With r2SCAN meta-GGA, we obtain for La$_2$MgAu$_4$Zn$_3$ (P-4m2) a permittivity at 633 nm (ε1) of -9.7 and a permittivity at 633 nm (ε2) of 12. With r2SCAN meta-GGA, we obtain for Ag$_3$Au$_4$Al$_2$ (C2/m) a permittivity at 633 nm (ε1) of -15 and a permittivity at 633 nm (ε2) of 15. Calculations on Hf$_3$ZrSb$_2$P$_2$ (P3m1) with r2SCAN meta-GGA yield a permittivity at 633 nm (ε1) of 3.3 and a permittivity at 633 nm (ε2) of 14. With r2SCAN meta-GGA, we obtain for CaMnCoC$_2$ (I-4m2) a permittivity at 633 nm (ε1) of 2.6 and a permittivity at 633 nm (ε2) of 12. With r2SCAN meta-GGA, we obtain for HfWCr (Imma) a permittivity at 633 nm (ε1) of 1.9 and a permittivity at 633 nm (ε2) of 39. Calculations on HfTaCo4 (F-43m) with r2SCAN meta-GGA yield a permittivity at 633 nm (ε1) of -1.1 and a permittivity at 633 nm (ε2) of 32. Calculations on Ca4PdPt (P4/mmm) with r2SCAN meta-GGA yield a permittivity at 633 nm (ε1) of -12 and a permittivity at 633 nm (ε2) of 15. Calculations on LaZnAsN (P6$_3$mc) with r2SCAN meta-GGA yield a permittivity at 633 nm (ε1) of 0.33 and a permittivity at 633 nm (ε2) of 2.9. Calculations on MgAgAu (Imm2) with r2SCAN meta-GGA yield a permittivity at 633 nm (ε1) of -20 and a permittivity at 633 nm (ε2) of 4.9. With r2SCAN meta-GGA, we obtain for BaRhAs$_2$ (Fmm2) a permittivity at 633 nm (ε1) of 6.3 and a permittivity at 633 nm (ε2) of 10. Calculations on Sc$_4$Ag$_3$ (I4/mmm) with r2SCAN meta-GGA yield a permittivity at 633 nm (ε1) of 0.95 and a permittivity at 633 nm (ε2) of 14. With r²SCAN+rVV10, we obtain for CuInZrTe$_3$ (Cmcm) a permittivity at 633 nm (ε1) of 11 and a permittivity at 633 nm (ε2) of 20. Calculations on Ca$_3$Ru$_4$Si$_4$ (I-43m) with r2SCAN meta-GGA yield a permittivity at 633 nm (ε1) of -2.5 and a permittivity at 633 nm (ε2) of 11. Calculations on Rh$_4$AgZn$_5$ (P4/mmm) with r2SCAN meta-GGA yield a permittivity at 633 nm (ε1) of -2.8 and a permittivity at 633 nm (ε2) of 18. With r2SCAN meta-GGA, we obtain for La$_3$Pt$_2$Al$_4$ (C2/m) a permittivity at 633 nm (ε1) of -3.5 and a permittivity at 633 nm (ε2) of 16. Calculations on UIr$_3$B$_2$ (P6/mmm) with r2SCAN meta-GGA yield a permittivity at 633 nm (ε1) of 4.5 and a permittivity at 633 nm (ε2) of 24.